Simulation summary

Task: estimate the SevenNet-l3i5 (machine-learned potential) result for nickel oxide (R-3m).
Answer: bulk modulus 159 GPa
In the lab, it shows a bulk modulus of 173.3 GPa (trigonal, single crystal, 296 K, adiabatic, Hill average, ultrasonic pulse).

Q: What does PET-MAD-S 1.6 (machine-learned potential) give for rubidium silver bismuth chloride (P4/mmm)?
A: The bulk modulus is 24 GPa.

Q: What does MACE-MPA-0 (machine-learned potential) give for Hf4AuAgAl6 intermetallic (C2/m)?
A: The bulk modulus is 146 GPa.

Task: estimate the PBEsol result for the cesium thallium fluoride Cs4TlF5 (C2/m).
Answer: bulk modulus 36 GPa

Task: estimate the MACE-MPA-0 (machine-learned potential) result for ordered Ga0.5Al0.5P (P-4m2) (lattice fixed to that of GaAlAs2).
Answer: bulk modulus 50 GPa

Task: estimate the EAM (force field) result for TiCu intermetallic (R-3m) (remark: doubtful: it relaxed to a cell whose proportions differ from the given one's by over 8%).
Answer: bulk modulus 90 GPa

Q: What does MACE-MPA-0+D3(BJ) (machine-learned potential) give for the yttrium scandium aluminum nitride Y2Sc2AlN5 (R-3m)?
A: The bulk modulus is 189 GPa.

Task: estimate the PBEsol result for zinc oxide (P4_2/mnm).
Answer: bulk modulus 132 GPa
As measured, ZnO (wurtzite, P63mc) has a bulk modulus of 144 GPa (single crystal, average computed from measured stiffnesses).

Q: What does MACE-MPA-0 (machine-learned potential) give for the yttrium scandium aluminum arsenide YSc2Al2As5 (R3m)?
A: The bulk modulus is 80 GPa.

Q: What does RPBE give for fluorite-type nickel disilicide?
A: The bulk modulus is 134 GPa.

Task: estimate the PBEsol result for L10 PdPt (P4/mmm).
Answer: bulk modulus 249 GPa

Task: estimate the PBEsol result for zinc-blende Si0.5Ge0.5.
Answer: bulk modulus 82 GPa